[r2SCANh, of the electrons alone, at long wavelengths] beta-tantalum oxynitride (P2₁/c): birefringence = 0.259, index of refraction (n) = 2.713
[HSE06+D3] GaPHI (P3m1): magnetization M = 0.0 μB per atom
[r2SCAN+rVV10] Mg₂TeS (Pna2₁), (120) surface plane: surface energy γ = 0.6 J m⁻²
[DFT (r2SCAN)] lithium metavanadate (Pbcn), (110) surface plane: surface energy γ = 0.3 J m⁻²
[DFT (r2SCAN)] AgGa₂Ge₂As₅ (C2), temperature: 300, grain: 50: four-phonon (4ph) share of scattering among the phonons responsible for heat transport at room temperature from the Peierls–Boltzmann equation in r2SCAN = 9.4 %, phonon mean free path at 50% cumulative lattice thermal conductivity at room temperature (BTE, r2SCAN) = 176.7 nm, κL/κL,bulk for a grain size of 50 nm (r2SCAN, 300 K) = 34 %
[DFT (r2SCAN)] Al₂CTe (I-42d): magnetization M = 0.0 μB per atom
[DFT (r2SCAN)] Sc₂PS (R-3m): volume = 18 Å3/atom
[DFT (r2SCAN)] CoIr4 (I4/m): mass density = 20.15 g cm⁻³, ΔE vs. competing phases = 6 meV atom⁻¹, cohesion energy = 6.64 eV per atom, density of states at the Fermi level = 0.77 per eV per atom
[DFT (r2SCAN)] Fe₃Co₂NiSi₂ (P-4m2): heat of formation = -0.3 eV per atom
[DFT (r2SCAN)] wurtzite aluminum phosphide, carriers: holes, per-atom: 0.05: r2SCAN superconducting transition temperature at a doping of 0.05 holes per atom = 0.0 K, superconducting critical temperature Tc at a hole doping of 0.05 per atom (anisotropic theory, r2SCAN) = 0.0 K, r2SCAN electron-phonon coupling constant λ at a doping of 0.05 holes per atom = 0.25, r2SCAN logarithmically averaged phonon energy ħω_log at a doping of 0.05 holes per atom = 24.4 meV
[Meep, on r2SCAN+U with the gap of HSE06] monoclinic copper niobate: wire-grid polarisation extinction ratio for 365 nm light = 0.2 dB, transmission of the wire grid at 365 nm = 96 %
[DD-RSH-CAM with spin-orbit coupling] Tl₂AgAl₃Si₃O₁₂ (Cc): calculated energy gap = 6.7 eV
[r2SCAN+rVV10] InSnTe2 (P4/mmm): mass density = 6.61 g cm⁻³, ΔE vs. competing phases = 38 meV atom⁻¹, cohesion energy = 3.10 eV per atom, density of states at the Fermi level = 0.44 per eV per atom
[r2SCAN+rVV10] HgPtSe (F-43m), (111) surface plane: surface energy γ = 0.2 J m⁻²
[DFT (r2SCAN)] BaMgSnWO₆ (R3m): mass density = 6.99 g cm⁻³, cohesion energy = 5.69 eV per atom
[r2SCAN+rVV10] TlAg₃In₂S₆ (C222): heat of formation = -0.4 eV per atom
[DFT (r2SCAN)] Ti₄MoAl (P3m1): maximum local magnetic moment = 1.24 μ_B, magnetization = 0.40 T, magnitude of the spin polarisation of the Fermi-level density of states = 6 %, energy advantage of parallel spin alignment over the best alternative arrangement = 13 meV per magnetic atom
[DFT (r2SCAN)] thortveitite (Sc2Si2O7) (C2/m) (remark: without LO-TO splitting): highest Γ-point phonon frequency = 1159 cm⁻¹
[DFT (r2SCAN)] V₂MnCo₂NiSb₃ (Imm2): shear modulus = 65 GPa, Young modulus = 167 GPa
[DFT (r2SCAN)] PaMgCSb (P4/nmm): mass density = 7.62 g cm⁻³, ΔE vs. competing phases = 30 meV atom⁻¹, cohesion energy = 5.06 eV per atom
[linear response in r2SCAN] ruthenium monoboride (P-6m2), spin-orbit: if heavy: electron-phonon coupling constant = 0.24
[r2SCAN+rVV10] Cu₂Be₁₃Te₁₄ (P3m1): mass density = 5.22 g cm⁻³, ΔE vs. competing phases = 24 meV atom⁻¹, cohesion energy = 3.63 eV per atom
[DFT (r2SCAN)] MgPtSn (P-62m): volume = 19 Å3/atom
[DFT (r2SCAN)] Ga₂AlO₄ (C2/m), (20-1) surface plane: ionization potential = 7.9 eV